Compound & Symmetry & Case & measured & Theory & Remark & Formation enthalpy [eV] \\
\hline
K₂Mn₃S₄ & P2/c, No. 13 & neutral manganese-site vacancy (VMn) (site 2 of 2), 36-atom simulation cell, with respect to the elemental phases & - & DFT-HSE06 & not the ground state; doubtful: it includes the strain energy of another functional's geometry & 3.7 \\
Sr2CoCuP2 & P-6m2 & neutral Sr vacancy, 24-atom cell, from the pure elements & - & DFT-r2SCAN & doubtful & 2.4 \\
Sc₁₀In₃Te₃ & P6̄2m, No. 189 & neutral scandium on the indium site (ScIn), 32-atom simulation cell, with respect to the elemental phases & - & mBEEF & doubtful: it includes the strain energy of another functional's geometry & 2.4 \\
KNa₂Au₃As₂ & R3̄m, No. 166 & neutral arsenic-site vacancy (VAs), 32-atom simulation cell, with respect to the elemental phases & - & DFT-r2SCAN & - & 2.1 \\
In4Al2P3As3 & R3 & neutral P vacancy, 24-atom cell, from the pure elements & - & SOGGA & - & 2.8 \\
Ba₂AgZn₃In₄ & P4̄m2, No. 115 & neutral interstitial hydrogen (Hᵢ), 30-atom simulation cell, with respect to the elemental phases & - & r2SCAN+D4 & - & -0.1 \\
La5IrGa2 & Pbam & neutral La vacancy (next to 1 Ir), 32-atom cell, from the pure elements & - & DFT-r2SCAN & - & 2.7 \\
RuIrNi₂Al₄ & R3̄m, No. 166 & neutral iridium-site vacancy (VIr), 32-atom simulation cell, with respect to the elemental phases & - & DFT-r2SCAN & - & 1.5 \\
Cd₅Zn₂S₆Se & R3m, No. 160 & neutral cadmium-site vacancy (VCd) (site 2 of 5), 42-atom simulation cell, with respect to the elemental phases & - & DFT-PBEsol & doubtful & 3.9 \\
TaBi₆O₁₂ & R3̄, No. 148 & neutral interstitial helium (Heᵢ), 38-atom simulation cell, with respect to the elemental phases & - & vdW-DF3-opt2 & doubtful: it includes the strain energy of another functional's geometry & 0.5 \\
Hf₂Pd & Fd3̄m, No. 227 & neutral palladium-site vacancy (VPd), palladium-rich, 24 atoms/cell & - & DFT-HSE06 & doubtful: it includes the strain energy of another functional's geometry & 3.6 \\
In3GaAl4N8 & Pm & neutral Al vacancy (site 3 of 4), 32-atom cell, from the pure elements & - & PET-OMat-S (machine-learned potential) & - & 8.7 \\
NaAu₃HfTe₄ & P4̄3m, No. 215 & neutral tellurium-site vacancy (VTe), 36-atom simulation cell, with respect to the elemental phases & - & DFT-r2SCAN & doubtful: two programs disagree under PBEsol & 2.3 \\
trigonal Te & P3121 & neutral Te vacancy, 27-atom cell, from the pure elements & Te (P3121): vacancy formation energy = 0.8 eV (single crystal, approximate, from quenched-in acceptor concentration attributed to vacancies, quenching) & MACE-MPA-0 (machine-learned potential) & doubtful: it relaxed to a cell whose proportions differ from the given one's by over 8% & 0.2 \\
elemental silicon & P2₁/m, No. 11 & neutral vacancy (VSi) (site 3 of 9), 36-atom simulation cell, with respect to the elemental phases & - & optPBE-vdW & doubtful: it includes the strain energy of another functional's geometry & 2.9 \\
La₂CuZn₄Al₃ & P4̄m2, No. 115 & neutral zinc-site vacancy (VZn) (site 3 of 3), 30-atom simulation cell, with respect to the elemental phases & - & DFT-r2SCAN & - & 1.4 \\